| formula | space group | method | result |
|---|---|---|---|
| CaIr4In2Ge4 | I-42m, #121 | DFT-r2SCAN | effective mass of electrons 0.92 m_e |
| MnNiZnGa | F-43m, #216 | DFT-r2SCAN | net magnetic moment μ 1.01 μ_B/atom |